We ran HSE on a Ni-on-Co substitution in Heusler HfCo₂Sn (space group Fm3̄m, No. 225) (1/16 substitution) and found that its average DOS within approximately ±0.4 eV of the Fermi level is 0.129 states/eV per atom, its spin polarization near the Fermi level is 47.01 % and its largest local spin magnetic moment μ_spin is 1.490 μB.